Simulation summary

| Compound | System | Theory | Remark | Result |
|---|---|---|---|---|
| one C atom on free-standing h-BN monolayer with a V_4 pore (one N plus three neighbours removed) whose 6 rim atoms each bond one H | where it lands | r2SCAN+rVV10 | bonds of the sheet break open | out-of-plane distance from the sheet's midplane 1.21 Å; Bader net charge Q_C -0.20 e; local moment of C in the PAW sphere 0.00 μ_B; distance d(C–N) from the guest C to the sheet's closest N 1.30 Å; distance d(C–B) from the guest C to the sheet's closest B 1.52 Å; maximum atomic displacement in the sheet 2.49 Å |
| one V atom on suspended single-layer 1H-WS₂ with two adjacent S2 double vacancies, each an empty column | at the transition state for passing through | r2SCAN+rVV10 | - | out-of-plane distance from the centre plane of the sheet 0.00 Å; Bader effective charge of V, positive for electron loss 0.87 e; Hirshfeld spin population of V, N↑ − N↓ 0.15 μ_B; N↑ − N↓ 1 μ_B; minimum V–W separation 2.25 Å; minimum V–S separation 2.51 Å |
| isolated Sr atom on a suspended pristine 1T-SnS₂ monolayer | at its deepest site | r2SCAN+rVV10 | at its deepest site an atom of Sn is displaced; a lower state that displaces an atom of the sheet isn't counted | out-of-plane distance from the centre plane of the sheet 2.87 Å |
| one Cs atom on suspended single-layer 1H-WSe₂ with a vacancy cluster of one W plus its six nearest-neighbour Se atoms | where it lands | r2SCAN+rVV10 | this method missed its lab check | out-of-plane distance from the centre plane of the sheet 2.93 Å |
| one Fe atom on free-standing graphene with a six-atom hole (one ring) whose 6 rim atoms each carry one H | at the transition state for passing through | r2SCAN+rVV10 | the top is a crossing of two electronic states | out-of-plane distance from the centre plane of the sheet 0.78 Å; Bader effective charge of Fe, positive for electron loss 0.62 e; distortion energy of the sheet 1.86 eV |